DFT results

Crystal	Symmetry	Functional	Remark	Result	measured
WTeSe on SnSe	-	r²SCAN+rVV10 with HSE06 band edges	this method failed a lab check: barrier for holes	VBM of SnSe relative to WTeSe 0.670 eV	-
film of orthorhombic LaScO3(100) on cubic Si(100), lattice match 3	-	r²SCAN+rVV10	-	work of separation 1.54 J m-2; minimum distance across the interface d_min 1.70 Å; interface dipole Δ -1.92 eV	-
cubic Mg3P2(100)/cubic Ge(100) junction	-	r²SCAN+rVV10 with HSE06 band edges	-	VBM of Mg3P2 relative to Ge -1.32 eV; CBM of Mg3P2 relative to Ge 0.244 eV	-
Fm-3m Pd(100) on F-43m TmNiSb(100)	-	r²SCAN+rVV10	-	minimum distance across the interface d_min 2.44 Å; interface dipole Δ 1.48 eV	-
Mg0.1875Cd0.0625Zn0.75O/Mg0.3125Cd0.0625Zn0.625O interface, (10−10) orientation, at the in-plane lattice constant of Mg0.1875Cd0.0625Zn0.75O	-	HSE06+SOC	this method failed a lab check: barrier for holes	VBM of Mg0.1875Cd0.0625Zn0.75O relative to Mg0.3125Cd0.0625Zn0.625O 0.00705 eV	-
film of orthorhombic Pb2OClF(001) on cubic PbS(100), lattice match 2	-	r²SCAN+rVV10	-	work of separation 0.394 J m-2; minimum distance across the interface d_min 2.47 Å; interface dipole Δ 0.341 eV	-
film of tetragonal CdSnP2(110) on cubic GaAs(110)	-	r²SCAN+rVV10	-	work of separation 1.67 J m-2; minimum distance across the interface d_min 2.32 Å; interface dipole Δ -0.00410 eV	-
film of face-centered cubic Ag(110) on orthorhombic TlF(100)	-	r²SCAN+rVV10	this method failed a lab check: work of separation	work of separation 0.623 J m-2	-
film of face-centered cubic Ag(111) on brownmillerite Ca2Al2O5(010)	-	r²SCAN+rVV10	this method failed a lab check: work of separation	work of separation 0.956 J m-2	-
hexagonal Al5C3N(0001)/tetragonal MnF2(101) junction	-	r²SCAN+rVV10 with HSE06 band edges	-	VBM of Al5C3N relative to MnF2 1.60 eV; CBM of Al5C3N relative to MnF2 -0.918 eV	-
film of cubic SrTiO3(100) on hexagonal WSe2(0001)	-	r²SCAN+rVV10	-	work of separation 0.461 J m-2; minimum distance across the interface d_min 2.92 Å; interface dipole Δ 0.322 eV	-
La8Ge5Te	I-4	r2SCAN meta-GGA	-	first-stage gravimetric Mg uptake capacity 1.1 %	-
monolayer GaS on RuAl(110)	-	r²SCAN+rVV10 with HSE06 band edges	this method failed a lab check: a barrier's change between two contacts, against spectra	Schottky barrier to the conduction band 0.879 eV; Schottky barrier to the valence band 2.40 eV	-
Al0.625Ga0.375As0.1875P0.8125/AlP on Al0.75Ga0.25P(001)	-	HSE06+SOC	-	CBM of AlP relative to Al0.625Ga0.375As0.1875P0.8125 -0.225 eV; VBM of Al0.625Ga0.375As0.1875P0.8125 relative to AlP 0.386 eV; theoretical Eg(Al0.625Ga0.375As0.1875P0.8125) 2.08 eV; theoretical Eg(AlP) 2.24 eV	-
film of orthorhombic SiSe2(010) on rhombohedral RbSmO2(10-14), lattice match 3	-	r²SCAN+rVV10	-	work of separation 0.249 J m-2; minimum distance across the interface d_min 2.93 Å; interface dipole Δ 0.476 eV	-
FeCo3Al2	P4/mmm	r2SCAN meta-GGA	-	G-modulus 125 GPa; Young's modulus 307 GPa	-
Si1−xGex (x = 0.09375)/Si1−xGex (x = 0.28125) interface, (110) orientation, at the in-plane lattice constant of Si	-	HSE06+SOC	-	CBM of Si0.71875Ge0.28125 relative to Si0.90625Ge0.09375 0.0397 eV; VBM of Si0.90625Ge0.09375 relative to Si0.71875Ge0.28125 -0.203 eV; theoretical Eg(Si0.90625Ge0.09375) 1.04 eV; theoretical Eg(Si0.71875Ge0.28125) 0.876 eV	-
Ta4AlC3 MAX phase	-	r2SCAN meta-GGA	-	B0 249 GPa	bulk modulus = 260 GPa
film of hexagonal Mg(0001) on hexagonal Ta2GaC(0001)	-	r²SCAN+rVV10	-	work of separation 3.35 J m-2; minimum distance across the interface d_min 3.03 Å; contact potential difference Φ(Mg) − Φ(Ta2GaC) -1.20 eV	-
film of rhombohedral KNdTe2(0001) on hexagonal BN(0001)	-	r²SCAN+rVV10	-	work of separation 0.204 J m-2; minimum distance across the interface d_min 3.12 Å; interface dipole Δ -0.0771 eV	-
film of cubic NbN(100) on rutile-type IrO2(110)	-	r²SCAN+rVV10	-	work of separation 3.55 J m-2; minimum distance across the interface d_min 1.94 Å; contact potential difference Φ(NbN) − Φ(IrO2) -2.92 eV	-
Cd2SeTe(110)/Al interface	-	r²SCAN with HSE06 band edges	this method failed a lab check: a barrier's change between two contacts on one III–V crystal; this method failed a lab check: a barrier's change between two nitrides or other such compounds on Si or Ge	Schottky barrier to the conduction band -0.0839 eV; Schottky barrier to the valence band 1.18 eV	-
YVO4(100)–Pb(111) interface	-	r²SCAN+rVV10	this method failed a lab check: a work of adhesion's change between two substrates	work of separation 0.420 J m-2; adhesion work (no more than twice the surface energy of the metal) 0.424 J m-2; Young's contact angle 95.1 degrees	-
film of cubic LaS(100) on hexagonal Ti2InN(10-10)	-	r²SCAN+rVV10	-	work of separation 0.655 J m-2; minimum distance across the interface d_min 2.81 Å; contact potential difference Φ(LaS) − Φ(Ti2InN) -1.90 eV	-
film of rhombohedral YI3(0001) on cubic GeTe(111)	-	r²SCAN+rVV10	-	work of separation 0.259 J m-2; minimum distance across the interface d_min 3.63 Å; interface dipole Δ -0.333 eV	-
film of α-Al(111) on tetragonal KAgO(101)	-	r²SCAN+rVV10	this method failed a lab check: work of separation	work of separation 1.20 J m-2	-
film of hexagonal HfB2(0001) on TiSi2(010) (Fddd), lattice match 2	-	r²SCAN+rVV10	-	work of separation 4.01 J m-2; minimum distance across the interface d_min 2.61 Å; contact potential difference Φ(HfB2) − Φ(TiSi2) 0.460 eV	-
film of trigonal CaMg2Sb2(0001) on cubic InP(110)	-	r²SCAN+rVV10	-	work of separation 0.824 J m-2; minimum distance across the interface d_min 2.48 Å; interface dipole Δ -0.876 eV	-
In0.4375Al0.5625As0.25P0.75/In0.0625Ga0.9375As0.875P0.125 interface, (001) orientation, at the in-plane lattice constant of GaAs	-	HSE06+SOC	-	CBM of In0.0625Ga0.9375As0.875P0.125 relative to In0.4375Al0.5625As0.25P0.75 -0.195 eV; VBM of In0.4375Al0.5625As0.25P0.75 relative to In0.0625Ga0.9375As0.875P0.125 -0.557 eV; theoretical Eg(In0.4375Al0.5625As0.25P0.75) 2.08 eV; theoretical Eg(In0.0625Ga0.9375As0.875P0.125) 1.33 eV	-
film of tetragonal AlInP2(100) [zincblende (110)] on rhombohedral Al2O3(0001)	-	r²SCAN+rVV10	-	work of separation 1.05 J m-2; minimum distance across the interface d_min 1.84 Å; interface dipole Δ 1.60 eV	-
film of hexagonal LiO(0001) on tetragonal CuInS2(101)	-	r²SCAN+rVV10	-	work of separation 0.610 J m-2; minimum distance across the interface d_min 2.14 Å; interface dipole Δ -2.04 eV	-
orthorhombic Fe3Al2Si4(001)/tetragonal Ca4Sb2O(001) Schottky contact	-	r²SCAN+rVV10 with HSE06 band edges	this method failed a lab check: a barrier's change between two metals on one substrate	Schottky barrier to the conduction band 0.251 eV; Schottky barrier to the valence band 1.11 eV	-